DFT results

When an In atom (bonded to 6 O; 3.88 Å from the defect) at an O vacancy holding one H (charge +1; as H on metal; the missing O was bonded to 2 Ga and 1 Zn; nearest metals Ga at 1.8 Å, Zn at 1.8 Å, Ga at 2.9 Å, Zn at 3.8 Å and Ga at 3.9 Å) in amorphous-phase InGaZnO4 is calculated with HSE06 on r²SCAN geometries (remark: such values missed their lab check, which had only other elements; a learned potential made the glass), the quadrupole coupling C_Q of ¹¹⁵In is -239 MHz.